formula  space group  system  functional  remark  result
one Ir atom on a free-standing trigonal-prismatic (1H) WS2 monolayer lacking one S atom in the upper face and the S atom directly beneath it  -  at the transition state for crossing the sheet  r²SCAN+rVV10  -  distance from the sheet's mid-plane 0.03 Å; Bader charge of Ir -0.83 e; Hirshfeld moment of Ir 0.07 μB; net spin moment 1 μB; shortest Ir-W distance 2.28 Å; deformation energy of the sheet 5.27 eV
P adatom on a freestanding 2H-MoS2 monolayer  -  -  dielectric-dependent range-separated hybrid r²SCAN  -  most stable charge with Fermi level in mid gap 0.00 e; highest stable charge 1 e; lowest stable charge -1 e
gas-phase dissociative electron attachment e⁻ + IrCp(C2H4) → IrCp⁻ + C2H4  -  -  ωB97M-V//ωB97X-D3(BJ)  not checked against measurements  thermochemical threshold energy at 0 K 1.76 eV
cubic calcium fluoride  -  point defect Ru_i  r2SCAN meta-GGA  the spin is unsure; a lower state may be missing  local moment on the Ru atom (charge -3, in its PAW sphere) 0.92 μB
monoclinic hafnia  P2_1/c  point defect C_i, net magnetization 0 μB (q = 0), 1 μB (q = -1), metastable geometry for q = 0  DD-r²SCAN  one charge is never the lowest (negative U)  mass-weighted displacement ΔQ between the charge states (0/-1) 3.16 amu^½ Å; largest displacement of an atom between the charge states (0/-1) 0.37 Å
beta-silicon nitride  P6_3/m  point defect N_Si, charge -2, spin 1/2, about C1 symmetry, nucleus: Si with 4 N at 1.73 to 1.78 Å, 2.76 Å from the atom with the most spin  PBEsol on HSE06 geometries  the isotropic part lacks core polarization  isotropic ²⁹Si hyperfine coupling a -20.5 MHz; axial ²⁹Si hyperfine coupling b (A∥ = a + 2b) -2.34 MHz
the second intermediate in the aqueous cleavage of the Ge-N bond of Ge(OH)3-NHGe(OH)3 (a cluster model of the oxidised surface of a nitride of Ge) by HF  -  3 further explicit waters, etchant at 1 mol/L, associative path; at this point: adduct  ωB97M-V/SMD//B3LYP-D4  -  Ge-N Wiberg bond order (bond to the leaving group) 0.47; intrinsic atomic orbital charge on the central Ge 1.75 e; intrinsic atomic orbital charge on the leaving N -0.89 e; Ge-F Wiberg bond order (new bond) 0.51
NiAl (nickel monoaluminide)  Pm-3m  under uniaxial compression along [100], all other stress components relaxed  r2SCAN meta-GGA  past the first instability in r2SCAN  distance between the Ni-Ni neighbours that the load stretches most (at 12% compressive strain) 2.996 Å; distance between the Ni-Ni neighbours that the load stretches most (at 14% compressive strain) 3.015 Å; distance between the Ni-Ni neighbours that the load stretches most (at 16% compressive strain) 3.033 Å; distance between the Ni-Ni neighbours that the load stretches most (at 18% compressive strain) 3.053 Å; distance between the Ni-Ni neighbours that the load stretches most (at 20% compressive strain) 3.070 Å; distance between the Ni-Ni neighbours that the load stretches most (at 22% compressive strain) 3.091 Å
the reaction W(CH3)2* + H* → W(CH3)* + CH4* on Si-terminated tetragonal WSi2(112)  -  -  r²SCAN+rVV10//rev-vdW-DF2  this method puts whole depositions too far uphill  reaction energy (each species adsorbed separately) 0.54 eV
Ru (ruthenium)  P6_3/mmc  Ru vacancy at the (10-11) coherent twin boundary  r2SCAN meta-GGA  -  relaxation volume (far from the fault) -4.1 Å³
gas-phase dissociative ionization e⁻ + PtCp(OH) → Pt(OH) + Cp⁺ + 2 e⁻  -  -  B2GP-PLYP-D3(BJ)//ωB97X-D3(BJ)  not checked against measurements  thermochemical threshold energy at 0 K 11.92 eV
the reaction Al(CH3CH(CH3)O)* → Al* + CH3CH(CH3)O* on Al-terminated Al3Ti(110)  -  -  rev-vdW-DF2  this method puts whole depositions too far uphill  reaction energy (each species adsorbed separately) -0.09 eV
wurtzite beryllium oxide  P6_3mc  point defect H_O, relaxed off-site H, interstitial–vacancy-like configuration, defect charge -1  HSE06 hybrid DFT  -  distance from H to Be (the 5th nearest Be among the neighbors of H and of its starting site) 2.92 Å; stretching force constant between H and Be (the 5th nearest Be among the neighbors of H and of its starting site) 0.0 eV/Å²
the reaction CH2NH2* → CH2* + NH2* on Al/Sc-terminated Al3Sc(111)  -  -  harmonic transition-state theory on r²SCAN+rVV10//rev-vdW-DF2  the same calculation in rev-vdW-DF2 missed its lab check on barriers  log10 of the forward rate constant in s⁻¹ (200 °C) 1.1; log10 of the forward rate constant in s⁻¹ (300 °C) 3.2; log10 of the forward rate constant in s⁻¹ (400 °C) 4.7; log10 of the backward rate constant in s⁻¹ (300 °C, per site at unit coverages) -7.9
interstitial N at the coincidence interface of C54 TiSi2(001) with bcc Ta(110)  -  1.18 nm² of interface per impurity atom, 6:15 surface cell coincidence, in-plane misorientation 10.7°, Ta slab strained by 1.6% and 0.2%, a axis shortest and c axis longest  r2SCAN meta-GGA  this method missed its lab check; an idealized interface, with no sites tried inside the Ta; the conductor would break within itself first  Rice-Wang change in the work of separation per solute atom (negative if embrittling) (solute on the Ta fracture surface) -0.61 eV; change in the work of separation per area (solute on the Ta fracture surface) -0.08 J/m²
model Ru native oxide: disordered RuO2 overlayer on Ru(0001), 3.8 OH per nm²  -  inhibitor layer of acetic acid (bound by AcOH + OH* → C2H3O2* + H2O), A = 1.57 nm² per cell  RPBE//r²SCAN+rVV10  r2SCAN+rVV10 missed its lab check on layers' densities and losses; its electronic state is in doubt; one patch of a glass that a learned potential made; sensitive to the site  reaction energy per added molecule (from 0 to 0.6 per nm²) -0.58 eV; reaction energy per added molecule (from 0.6 to 1.3 per nm²) -0.13 eV; reaction energy per added molecule (from 1.3 to 1.9 per nm²) 0.03 eV; reaction energy per added molecule (from 1.9 to 2.5 per nm²) 0.20 eV; reaction energy per added molecule (from 2.5 to 3.2 per nm²) 0.69 eV; reaction energy per added molecule (from 3.2 to 3.8 per nm²) 0.61 eV